Computed values

r2SCAN+rVV10 gives the band of the bend of SiH bonded to Ge and two Si (2 modes per cell) at the reacting site before the step SiH2Cl* → SiH* + HCl(g) (at two bonded surface atoms (Ge-SiH2Cl and Ge-H)) on (110)-oriented silicon with hydrogen surface termination outside the reaction site (1.3 nm² per periodic cell) a harmonic freq. (intensity-weighted avg.) of 626 cm^-1 and a harmonic wavenumber ν̃ of the deuterated analogue (D instead of H) of 470 cm^-1.
r2SCAN+rVV10 gives the band of the Si-O stretch of OH bonded to Hf and Si (mixed with the motion of the slab's own bonds; one mode per cell) at the reacting site after the step Hf-O-H* + SiH3(NiPr2) → Hf-O-SiH3* + HNiPr2 (earlier: HfCl4 binds at O-H and loses Cl as HCl, then H2O replaces the grafted group's Cl with OH, releasing HCl (three times)) on α-cristobalite SiO2(101) with 4.9 single silanols per nm² (1.6 nm² cell) (remark: such values missed their lab check in r2SCAN+rVV10; the product may have lower forms) a vibrational frequency in the harmonic approximation of 852 cm^-1 and a harmonic wavenumber ν̃ of the deuterated analogue (D instead of H) of 858 cm^-1.